wurtzite AlN, point defect Ni_Al, charge 0, spin 3/2, about C3v symmetry, nucleus: Al with 4 N at 1.88 to 1.90 Å, 3.08 Å from the atom with the most spin, mean of 3 alike by PBEsol on HSE06 geometries -> ²⁷Al nuclear quadrupole coupling constant (NQCC) 2.18 MHz, Voronoi spin population of the atom 0.008 electrons
α-Al2O3 (R-3c, #167), point defect Pb_Al, charge 0, spin 1/2, about C3 symmetry, nucleus: Al with 6 O at 1.81 to 1.99 Å, 3.17 Å from the atom with the most spin, mean of 3 alike by PBEsol on HSE06 geometries -> ²⁷Al nuclear quadrupole coupling constant (NQCC) -4.06 MHz, Voronoi spin population of the atom 0.000 electrons